compound	symmetry	system	method	remark	calculated bandgap energy [eV]
orthorhombic Fe₄MnPd₄Pt₃	Pmmm, No. 47	under +4.5% shear between [100] and [010]	PBEsol+DMFT	not the ground state	0.00